First-principles data

CdZnS₂ (Cm) by r²SCAN → mean distance from the S site to its 4 nearest neighbours 2.444 Å
CuSbS2O8 (Pm) by GGA-PBEsol → mean distance from the S site to its 4 nearest neighbours 1.498 Å
HgZn₅S₆ (Pm) by r²SCAN → mean distance from the S site to its 4 nearest neighbours 2.374 Å